BiI6InRb2 in R3 | DFT (LDA) (remark: doubtful: it includes the strain energy of another functional's geometry) | E_form -1.16 eV/atom
MnNiO6Pd in P312 | r²SCAN+rVV10 | E_form -1.11 eV/atom